DFT results

Formula & System & Method & Remark & Defect-induced initial-state Hf 4f binding-energy shift for one atom 2.0 Å from the defect center (lower-valued of 2 site types at that distance) [eV] & Defect-induced ΔE$_{B}$(Hf 4f) (initial state, one atom 2.0 Å from the defect center, higher of 2 distinct values there) [eV] & Defect-induced initial-state Hf 4f core-level shift for one atom 2.1 Å from the defect center [eV] & Defect-induced initial-state O 1s core-level shift for one atom 2.4 Å from the defect center [eV] & Defect-induced initial-state Hf 4f core-level shift for one atom 2.5 Å from the defect center [eV] & Defect-induced initial-state O 1s core-level shift for one atom 2.5 Å from the defect center [eV] \\
\hline
monoclinic HfO$_{2}$(010) sandwiched between TiN(001) electrodes & O vacancy (4.4 Å into the monoclinic HfO2(010) from the electrode's outer plane; nearest its centre are Hf at 2.0 Å, Hf at 2.0 Å and Hf at 2.1 Å) in a stack & PBEsol on r²SCAN geometries & atoms' shifts narrowly missed their lab check; one small model of the interface; the stack has a lower, rebuilt form & -0.16 & -0.03 & -0.25 & 0.39 & -0.30 & 0.08 \\